Pd5Ag2Au5 in P-4m2, (113)-oriented surface; r²SCAN; E_vac − EF: 5.1 eV
AgZn2InSe4 in I-4; r²SCAN; volume: 25 A^3/atom
RbCuSe in P-6m2, (11-21) surface; r2SCAN+rVV10; γ_surf: 0.4 J/m^2
NaCa2Ga2N2F in P4/nmm; r²SCAN; net magnetization: 0.0 μB/atom
Sc4Tc2AlSi in P4/mmm, (100)-oriented surface; r²SCAN; γ_surf: 1.7 J/m^2
AlSi2ON3 in P63/m; r²SCAN; shear modulus: 99 GPa; E: 257 GPa; vs measured: Young's modulus 230 GPa (β, ceramic)
MgGa2Te4 in I-4, wavelength: 430, thickness: 400, diameter: 20, bias: 0.8, gap: HSE06, bands: semilocal; a photodiode's simulation (drift-diffusion, with HSE06's gap and AMSET on r2SCAN's bands); photodiode cut-off frequency: 27.85 GHz; QE at 430 nm: 100 %; bandwidth-efficiency product: 27.85 GHz; saturation photocurrent per unit area: 3598.5 A/cm²
CuBeAuSiTe4 in I-4, temperature: 300; Boltzmann equation in PET-MAD, on a structure that the potential relaxed and DFT didn't; orientationally averaged κph at T = 300 K from the BTE with MLIP force constants: 0.76 W m-1 K-1; lattice thermal conductivity along the most conductive direction at 300 K from the Boltzmann transport equation with a machine-learned potential: 0.81 W m-1 K-1; lowest directional lattice thermal conductivity at 300 K from the Boltzmann transport equation with a machine-learning interatomic potential: 0.67 W m-1 K-1; MLIP-based Boltzmann-transport lattice thermal conductivity anisotropy (highest/lowest direction) at 300 K: 1.22; average lattice thermal conductivity without isotope scattering at 300 K from the Boltzmann transport equation with a machine-learned interatomic potential: 0.78 W m-1 K-1; average phonon linewidth as a percentage of frequency at 300 K from a BTE calculation with a machine learning potential (MLP): 4.96 %